Simulation summary

| compound | symmetry | functional | energy of formation [eV/atom] |
|---|---|---|---|
| Ca-Ag-Zn compound CaAg<sub>3</sub>Zn<sub>8</sub> | P3m1 | r2SCAN | -0.11 |
| double perovskite Cs<sub>2</sub>KTbCl<sub>6</sub> | - | r2SCAN+rVV10 | -2.54 |
| Ni-Bi compound Ni<sub>2</sub>Bi<sub>3</sub> | R-3c | r2SCAN | 0.03 |
| lanthanum copper aluminum selenide (La<sub>2</sub>CuAlSe<sub>5</sub>) | Cmc2<sub>1</sub> | r2SCAN | -1.61 |
| Ru-Pt-Al compound RuPtAl<sub>2</sub> | P4/mmm | r2SCAN | -1.01 |
| Sr-Pd-Au-In compound SrPdAuIn<sub>2</sub> | P4/nmm | r2SCAN | -0.66 |
| Ni5Rh2Ir | I4/mmm | r2SCAN | 0.03 |
| barium gold arsenide (BaAu<sub>2</sub>As<sub>2</sub>) | C2/m | r2SCAN | -0.60 |
| lanthanum aluminum silicide (La<sub>2</sub>AlSi<sub>2</sub>) | Pbam | r2SCAN | -0.67 |
| RbNp<sub>2</sub>SbS<sub>8</sub> | Cm | r2SCAN+rVV10 | -1.25 |
| Sc2At2Cl | C2/m | r2SCAN+rVV10 | -1.30 |
| Ti<sub>4</sub>GeC<sub>2</sub>P | P-6m2 | r2SCAN | -1.01 |